| Crystal | Space group | Case | expt. | Functional | Remark | Result |
|---|---|---|---|---|---|---|
| Sc8SiAs3Te4 | R-3m | neutral As-on-Sc antisite (next to 3 As and 3 Te), 32-atom cell | - | LDA | - | density of states N(E) averaged over approximately EF ± 0.4 eV 0.396 states/eV per atom |
| Bi2O2Se | I4/mmm | C substituting for Se, 1 in 5 | - | HSE | - | computed maximum gap around the Fermi energy 1.297 eV; computed energy gap between occupied and unoccupied states 1.297 eV |
| orthorhombic NbO8TaV2 | Immm | neutral vanadium vacancy defect (Va_{V}), relative to the pure elements, supercell of 36 atoms | - | HSE | doubtful: it includes the strain energy of another functional's geometry | formation energy E_f 6.47 eV |
| WMoS2Se2 | P2/m | - | - | rVV10 | - | frequency of the lowest Γ-point optical mode (negative values denote imaginary frequencies) 23.55 cm^-1 |
| hexagonal BHf3Ni2Rh3 | P-62m | neutral Rh-on-Ni antisite (RhNi), periodic cell with 27 atoms | - | SG4 | - | density of states N(E) averaged over approximately EF ± 0.4 eV 0.480 states/eV per atom |
| monoclinic CrMoN4Nb2 | Pm | neutral N vacancy defect (VN) (next to 3 Cr and 3 Nb), periodic cell with 32 atoms | - | r2SCAN+rVV10 | - | density of states N(E) averaged over approximately EF ± 0.4 eV 0.324 states/eV per atom; spin polarisation in the vicinity of the Fermi level -1.90 %; total spin magnetic moment of the cell 0.212 μ_B; largest single-site spin moment (m_max) 2.615 μ_B |
| orthorhombic La4Pd3Pt | Pmm2 | neutral Pd-on-Pt antisite (PdPt), relative to the pure elements, supercell of 32 atoms | - | GGA-PBEsol | - | formation energy E_f 0.69 eV |
| tetragonal CdHgSeTe | P-4m2 | As substituting for Te (AsTe) (next to 4 Hg), substituted fraction x = 1/8 | - | r²SCAN | - | lattice parameter a 4.462 Å; lattice parameter c 12.74 Å; avg. dopant–NN distance (4 neighbors) 2.574 Å; change in average atomic volume -1.580 % |
| rhombohedral CuLaRhZn | R3m | (11-20) surface plane, 4.3 Å thick layer | - | HSE | doubtful | density of states N(E) averaged over approximately EF ± 0.2 eV 0.508 states/eV per atom |
| TiCuNiAl | F-43m | - | - | r2SCAN+rVV10 | - | density of states N(E) averaged over approximately EF ± 0.4 eV 0.489 states/eV per atom |
| rhombohedral Au | R-3m | (0001) surface plane, 14.3 Å thick layer | Au (phase not stated): work function 5.1 eV (typical value, very clean surface) | r2SCAN+SOC | - | E_vac − EF 5.22 eV |
| MgPbS2 | C2/m | (100) surface, 22.5 Å film | - | WC | doubtful: it includes the strain energy of another functional's geometry | E_surf 0.30 J m⁻² |